First-principles data

[LAK on r2SCAN geometries] amorphous In-Ga-Zn-O (In:Ga:Zn = 1:3:6), O atom (bonded to 1 In and 3 Zn; to 1 In and 2 Zn without the defect; 2.84 Å from the defect) at interstitial H (charge -1; as a hydroxyl; nearest metals Zn at 2.5 Å, Zn at 2.6 Å, In at 2.7 Å, Ga at 3.0 Å and Zn at 3.0 Å) (remark: such values missed their lab check; a learned potential made the glass; it may ionize in a larger cell; metals trap two of the electrons, and in HSE06 such forms are almost never as stable as charge +1; includes a lasting rearrangement of the glass): oxygen-17 quadrupolar coupling C_Q = 4.21 MHz
[HSE06 on r2SCAN+rVV10 geometries] 3-layer stack of BN in Ab Ca Ac stacking, stacking listed bottom to top, anions in uppercase (remark: not checked against measurements): layer-projected weight of the conduction band minimum (CBM) on layer 2 from the bottom = 48 %, layer-projected weight of the conduction band minimum (CBM) on layer 3 from the bottom = 23 %
[r2SCAN + Kubo-Greenwood on PBEsol geometries] RuAl (Pm-3m), randomly placed W atoms on Al sites, 2.8 per 100 lattice sites, or 6% of the Al sites, atoms at rest, averaged over directions (remark: not checked against measurements): ρ_0 = 13.4 uOhm cm, ratio of residual resistivity ρ_0 to defect content = 4.7 μΩ cm per % of sites
[transition-state theory on HSE06-D3(BJ)//r2SCAN+rVV10] a-SiO2 with an OH site density of 4.1 sites/nm², bis(ethylcyclopentadienyl)ruthenium adsorbed on a full inhibitor layer of hexamethyldisilazane (bound by SiMe3(NHSiMe3) + H* → SiC3H9* + SiC3H11N; 2.8 per nm²), less one molecule per cell,, supercell area of 1.45 nm² (remark: not checked against measurements; one patch of a glass that a learned potential made; the slab has a lower form; with estimated vibrations): k_B T² d ln k_des/dT for molecular desorption at 250 °C = 0.71 eV, log10 of the rate constant for non-dissociative desorption in s⁻¹ at 150 °C = 9.8, log10 of the rate constant for non-dissociative desorption in s⁻¹ at 250 °C = 11.4, log10 of the rate constant for non-dissociative desorption in s⁻¹ at 350 °C = 12.5
[r2SCAN on PBEsol geometries] amorphous solid Mo48Si12C40, melt-quench model (remark: some light atoms bonded to each other; a learned potential made the glass): approximate molybdenum share of the summed partial densities of states at the Fermi energy = 90 %, approximate silicon share of the summed partial densities of states at the Fermi energy = 2 %, approximate carbon share of the summed partial densities of states at the Fermi energy = 8 %
[HSE06 + Boltzmann transport with a constant mean free path] CsCl-type MgPd (Pm-3m), r2SCAN-optimized geometry (remark: the same calculation in r2SCAN missed its lab check; the lattice has imaginary phonons at 295 K in one or more functionals): ordinary R_H at 295 K (low-field limit, negative if electron-like) = -0.604 ×10⁻¹⁰ m³/C
[ωB97M-V/SMD//B3LYP-D4] TS3 structure on the aqueous-phase pathway for Si–O scission of SiF3-OSiF3 (a molecular model of SiO2) by the HF2⁻ anion, 3 further explicit waters, etchant at 1 mol/L, associative path; at this point: Si-O breaks: Wiberg bond index of the Si–O bond to the leaving group = 0.60, IAO-derived charge of the silicon center = 2.06 e, leaving O atom charge (IAO) = -1.02 e
[harmonic transition-state theory on optB88-vdW//rev-vdW-DF2] reaction SiH3F(a) → SiH3(a) + F(a) on PtSi(011), Si termination, b < a < c axis convention (remark: the same calculation in rev-vdW-DF2 missed its lab check on barriers): log₁₀ of the forward rate constant k_f (s⁻¹) at 200 °C = 5.1, log₁₀ of the forward rate constant k_f (s⁻¹) at 300 °C = 6.2, log₁₀ of the forward rate constant k_f (s⁻¹) at 400 °C = 7.0, log10 of the reverse rate constant in s⁻¹ at 300 °C, per site at unit coverages = -4.3, log10 of the probability of reaction per surface impingement from the gas at 300 °C = -6.0
[HSE06 on r2SCAN+rVV10 geometries] polar orthorhombic (Pca21) HfO2 with Si on 6.25% of the cation sites, (001) film at -3% biaxial strain, one quasi-random Hf30Si2O64 cell, uniform polarization reversal through the tetragonal structure (remark: the tetragonal structure is distorted): calculated bandgap (at the transition state) = 5.9 eV
[PBE0-D4//rev-vdW-DF2] solid C9H18N3O6Sb (SMILES CN(C)C(=O)[O][Sb]([O]C(=O)N(C)C)[O]C(=O)N(C)C), molecular crystal in the P21/c structure, primitive cell of 4 formula units (remark: the same calculation in rev-vdW-DF2 missed its lab check on differences between like compounds): electronic sublimation energy (no vibrational corrections) = 135.4 kJ/mol, enthalpy of sublimation at 298 K, estimated as the static sublimation energy minus 2RT = 130.4 kJ/mol, D4 vdW part of the vibrationless sublimation energy = 132.6 kJ/mol
[r2SCAN on HSE06 geometries] 4H-silicon carbide, carbon divacancy, 4H polytype, charge -1, spin 1/2, on the quasi-cubic site of C and the quasi-cubic site of C, about C1 symmetry, nucleus: C with 4 Si at 1.88 Å, 1.88 Å from the atom with the most spin (remark: in a test radical the isotropic part was over 25% off the all-electron value): ¹³C Fermi contact term a = 21.2 MHz, ¹³C anisotropic hyperfine parameter b (A∥ = a + 2b) = 3.01 MHz
[PW6B95-D3(BJ)//ωB97X-D3(BJ)] gas-phase proton-transfer reaction MoF6 + N2H4 → Mo(NH2NH)F5 + HF (remark: the same calculation in ωB97M-V missed its lab check on transition metals' reaction enthalpies): H(products) − H(reactants) at 298 K = -40.7 kJ/mol
[optB88-vdW//rev-vdW-DF2] scission of a ring bond in cyclo[CCH(O)CH2CH2CCHCHCH]*, yielding CCHCHCHCCH2CH2CHO*, on Rh(111) (remark: the same calculation in rev-vdW-DF2 missed its lab check): activation energy from the adsorbed reactant = 0.78 eV
[DFT-LDA] polar orthorhombic (Pca21) Hf0.5Zr0.5O2 with Mn on 3.12% of the cation sites and compensating vacancies on 1.56% of the O sites, stress-free, one quasi-random Zr16Hf15MnO63 cell, uniform polarization reversal through the tetragonal structure (remark: not checked against measurements): transition-state energy for polarization switching, relative to the initial polar state = 44.8 meV per formula unit, energy of the polarization-reversed state with respect to the starting state, for a fixed dopant arrangement = 10.8 meV per formula unit, P_sp (half the switching charge along c) = 52.4 μC/cm2
[HISS] Al_Zn with added H near the a-Al2O3/a-InGaZn4O7 interface, 6.7 angstroms inside the InGaZn4O7 (amorphous) from interface 1 (remark: one site in one model; not checked against measurements): binding energy of H relative to a free H atom (positive if bound), Fermi level at the VBM of amorphous InGaZn4O7 = 5.62 eV, binding energy with respect to atomic H (positive = exothermic binding) at E_F = E_V + E_g/2 of amorphous InGaZn4O7 = 3.93 eV, E_bind of H (isolated-atom reference, positive = stable against loss of the atom), E_F at the amorphous InGaZn4O7 CBM = 2.23 eV
[DD-r2SCAN] theta-aluminum oxide, defect pair of nitrogen replacing oxygen and a missing oxygen atom, charge-state-specific ground-state geometry (remark: not checked against measurements): relaxation volume (charge state -1, electron reservoir at the VBM) = 1.6 Å^3, relaxation volume in charge state -1 with the Fermi level at the conduction band minimum = -5.6 Å^3, biaxial strain coefficient of the formation energy ((001) plane, tensile strain positive) in charge state -1, Fermi energy at the valence-band maximum = -16 meV/%, formation energy change per unit tensile strain under [100] uniaxial stress, q = -1, E_F at the valence band maximum = -47 meV/%